BaLa2Co (space group R3m), Au substituting for Co, 1 in 7 by DFT (r2SCAN) → lattice constant a 4.210 Å, lattice parameter c 29.83 Å, mean dopant-site bond length (CN = 6) 3.080 Å, change in cell volume per atom 2.425 %